DFT results

Task: estimate the B2GP-PLYP-D3(BJ)//ωB97X-D3(BJ) result for the gas-phase dissociative ionization e⁻ + SnH2(NMe2) → SnH2⁺ (as loosely held pieces) + NMe2 + 2 e⁻ (remark: not checked against measurements).
Answer: E$_{th}$ (thermochemical, 0 K) 9.26 eV

Q: What does r2SCAN-D4//ωB97X-D3(BJ) give for electron-impact dissociative attachment of WHF$_2$ gas forming WF$_2$ and H⁻ (remark: not checked against measurements; a ground state's spin is unsure)?
A: The E$_{th}$ (thermochemical, 0 K) is 2.25 eV.

Task: estimate the r2SCAN-D4//ωB97X-D3(BJ) result for the gas-phase dissociative electron attachment e⁻ + AsH2(SiMe3) → AsH(SiMe3) + H⁻ (remark: not checked against measurements).
Answer: E$_{th}$ (thermochemical, 0 K) 2.37 eV

Task: estimate the CCSD(T)//ωB97X-D3(BJ) result for the gas-phase dissociative electron attachment e⁻ + SiMe(OH)3 → Si(OH)3⁻ + CH3 (remark: not checked against measurements).
Answer: E$_{th}$ (thermochemical, 0 K) 2.79 eV